DFT (r2SCAN) predicts that LiB6 (Pm-3m) has an absolute reflectance anisotropy between polarizations at 800 nm of 0 points.